amorphous SiO2 with 4.1 OH per nm², HfCl4 adsorbed on a full inhibitor layer of butyltrihydroxysilane (bound by Si(nBu)(OH)3 + H* → SiC4H11O2* + H2O; 2.8 per nm²), 1.45 nm² cell, gas at 10 Pa; transition-state theory on ωB97M-V//r2SCAN+rVV10 (remark: not checked against measurements; one patch of a glass that a learned potential made; the slab has a lower form; with estimated vibrations); log10 of the equilibrium site occupancy (fraction of sites) by the intact molecule at 250 °C, neglecting reactions: 0.0
O-terminated TiN(111) with 1 ML O on the sites of the next N layer and H on 1/3 of the O atoms, dicarbonyl(methylcyclopentadienyl)(nitrosyl)molybdenum adsorbed, 0.93 nm² surface unit cell, gas-phase pressure of 10 Pa; transition-state theory on rev-vdW-DF2//r2SCAN+rVV10 (remark: not checked against measurements); log10 of the equilibrium site occupancy (fraction of sites) by the intact molecule at 250 °C, neglecting reactions: -7.2
bare Cu(111), H2O adsorbed on a full inhibitor layer of acetic acid (bound by AcOH → C2H3O2* + ½ H2; 6.7 per nm²), 1.48 nm² cell, gas at 10 Pa; transition-state theory on optB88-vdW//r2SCAN+rVV10 (remark: r2SCAN+rVV10 missed its lab check on layers' densities and losses; includes a rearrangement of the surface); log10 of the equilibrium site occupancy (fraction of sites) by the intact molecule at 250 °C, neglecting reactions: -10.4
W(110) (clean surface), MoO2Cl2 adsorbed on a full inhibitor layer of butanal (bound by butanal → C4H7O* + ½ H2; 4.0 per nm²), 1.48 nm² surface unit cell, gas-phase pressure of 10 Pa; transition-state theory on optB88-vdW//r2SCAN+rVV10 (remark: not checked against measurements; with estimated vibrations); log10 of the equilibrium site occupancy (fraction of sites) by the intact molecule at 400 °C, neglecting reactions: -4.7
Ru(0001) (clean surface), MoCl5 adsorbed on a full inhibitor layer of pyridine (bound by pyridine → pyridine*; 2.5 per nm²), less one molecule per cell,, 1.57 nm² surface unit cell, gas-phase pressure of 10 Pa; transition-state theory on optB88-vdW//r2SCAN+rVV10 (remark: not checked against measurements; with estimated vibrations); log10 of the equilibrium site occupancy (fraction of sites) by the intact molecule at 400 °C, neglecting reactions: 0.0
hydroxylated monoclinic ZrO2 (-111) surface with a bridging OH density of 4.5 nm⁻², acetic acid adsorbed, 1.33 nm² surface unit cell, gas-phase pressure of 10 Pa; transition-state theory on r2SCAN+rVV10 (remark: not checked against measurements; includes a rearrangement of the surface); log10 of the equilibrium site occupancy (fraction of sites) by the intact molecule at 250 °C, neglecting reactions: 0.0
(2×1)-O/Mo(110) with 1/2 ML of O at 3-fold sites, H2 adsorbed, 1.12 nm² surface unit cell, gas-phase pressure of 10 Pa; transition-state theory on rev-vdW-DF2//r2SCAN+rVV10 (remark: not checked against measurements); log10 of the equilibrium site occupancy (fraction of sites) by the intact molecule at 250 °C, neglecting reactions: -10.3
amorphous WO3 with an OH density of 4.1 nm⁻², as a model of native W oxide, bis(ethylcyclopentadienyl)ruthenium adsorbed on a full inhibitor layer of acetic acid (bound by AcOH + OH* → C2H3O2* + H2O; 3.4 per nm²), less one molecule per cell,, 1.46 nm² surface unit cell, gas-phase pressure of 10 Pa; transition-state theory on optB88-vdW//r2SCAN+rVV10 (remark: not checked against measurements; its electronic state is in doubt; one patch of a glass that a learned potential made; with estimated vibrations); log10 of the equilibrium site occupancy (fraction of sites) by the intact molecule at 250 °C, neglecting reactions: -2.9
a-Si3N4 with 4.3 NH2/nm² and 4.3 NH/nm², bis(ethylcyclopentadienyl)ruthenium adsorbed on a full inhibitor layer of methanesulfonic acid (bound by MeSO3H + NH2* → CH3SO3* + NH3; 3.4 per nm²), less one molecule per cell,, 1.16 nm² surface unit cell, gas-phase pressure of 10 Pa; transition-state theory on rev-vdW-DF2//r2SCAN+rVV10 (remark: not checked against measurements; one patch of a glass that a learned potential made; the slab has a lower form; with estimated vibrations); log10 of the equilibrium site occupancy (fraction of sites) by the intact molecule at 250 °C, neglecting reactions: -7.6
amorphous Al2O3 with 7.2 OH per nm², Mo(CO)6 adsorbed on a full inhibitor layer of HCOOH (bound by HCOOH + OH* → CHO2* + H2O; 4.5 per nm²), less one molecule per cell,, 1.11 nm² cell, gas at 10 Pa; transition-state theory on ωB97M-V//r2SCAN+rVV10 (remark: not checked against measurements; one patch of a glass that a learned potential made; the slab has a lower form; with estimated vibrations); log10 of the equilibrium site occupancy (fraction of sites) by the intact molecule at 250 °C, neglecting reactions: -6.2
a-TiO2 (4.1 OH/nm²), H2 adsorbed on a full inhibitor layer of acetylacetone (enol) (bound by Hacac + OH* → C5H7O2* + H2O; 2.0 per nm²), 1.46 nm² surface unit cell, gas-phase pressure of 10 Pa; transition-state theory on r2SCAN+rVV10 (remark: this method missed its lab check on layers' densities and losses; one patch of a glass that a learned potential made); log10 of the equilibrium site occupancy (fraction of sites) by the intact molecule at 250 °C, neglecting reactions: -7.8
a-HfO2 surface covered with fluorine at 6.7 atoms/nm², (dimethylamino)trimethylsilane adsorbed, 1.19 nm² surface unit cell, gas-phase pressure of 10 Pa; transition-state theory on rev-vdW-DF2//r2SCAN+rVV10 (remark: not checked against measurements; one patch of a glass that a learned potential made; the slab has a lower form); log10 of the equilibrium site occupancy (fraction of sites) by the intact molecule at 250 °C, neglecting reactions: -4.1